Computed values

crystal; symmetry; system; theory; remark; result
tetragonal TiTaCo₆; P4/mmm, no. 123; +3.6% uniaxial strain parallel to [100]; EAM (force field); -; cell volume per atom 12.6 A^3/atom
tetragonal ordered AgAl₀.₅Ga₀.₅S₂; I4̄, no. 82; -; DFT (PBEsol); without LO-TO splitting; maximum zone-center phonon frequency (no LO-TO splitting) 426 cm^-1
GaTe; -; atomically thin sheet, biaxial in-plane strain ε = +2.4%; DFT (PBE); -; "E_strain 8.722 meV per atom; mean in-plane stress (σ_xx + σ_yy)/2 (negative in compression) 1.477 N/m"
cubic HfPtSi; F4̄3m, no. 216; +3% uniaxial strain parallel to [001]; DFT (PBE); -; "E_strain 6.431 meV per atom; applied uniaxial stress (σ > 0 for tension) 3.648 GPa"
orthorhombic Ga₃As₂Sb; Imm2, no. 44; -3% biaxial strain parallel to (100); DFT (PBEsol); -; "lattice parameter a 4.216 angstrom; lattice constant b 12.00 angstrom; c-axis lattice parameter 5.645 angstrom; theoretical density 5.593 g/cm³; mean nearest-neighbour (NN) spacing 2.448 angstrom; min. Sb–1NN distance 2.587 angstrom"
SnSi2O6; C2; -; SevenNet-0 (machine-learned potential); -; formation energy from the elements -2.34 eV per atom
Mn2SeTe; P-6m2; -; DFT (PBE); doubtful; formation energy from the elements -0.24 eV per atom
hexagonal NiS; -; -2.4% biaxial strain parallel to (0001); PET-OMat-S (machine-learned potential); -; softest optical mode frequency at q = 0 (negative if unstable) 124.4 cm^-1